Task: estimate the r²SCAN+rVV10 result for an inhibitor layer of (dimethylamino)dimethyl(3,3,3-trifluoropropyl)silane (bound by SiMe2(C2H4CF3)(NMe2) → SiC7H15NF3* + ½ H2) on pristine Mo(110) (0.7 molecules per nm² in a 1.54 nm² surface cell).
Answer: work function 3.93 eV

Q: What does r²SCAN+rVV10 give for a full inhibitor layer of p-toluidine (bound by toluidine → C7H8N* + ½ H2) on bare TiN(100) (1.78 nm² cell, 5.6 molecules per nm²)?
A: The work function is 3.51 eV.